DFT results

compound & symmetry & method & remark & maximum zone-center phonon frequency (no LO-TO splitting) [cm^-1] \\
\hline
Al2 Ga1 Ir2 Pd1 Ti3 & Amm2 & SevenNet-l3i5 (machine-learned potential) & without LO-TO splitting & 328 \\
Al1 Mo1 Rh2 & I4/mmm & MACE-MPA-0 (machine-learned potential) & without LO-TO splitting & 240 \\